Simulation summary

With DFT (PBEsol), we obtain for CrNbC (space group P3m1) an E_form of -0.3 eV per atom.
Calculations on Hg₃CdSeTe₃ (space group Pmm2) with RPBE yield an E_form of -0.4 eV per atom.
With MACE-MPA-0 (machine-learned potential), we obtain for Sr₂SI₂ (space group Ibam) an E_form of -1.9 eV per atom.
With r2SCAN+rVV10, we obtain for Ni₂PtFe (space group R3̄m) (remark: doubtful: it includes the strain energy of another functional's geometry) an E_form of 0.0 eV per atom.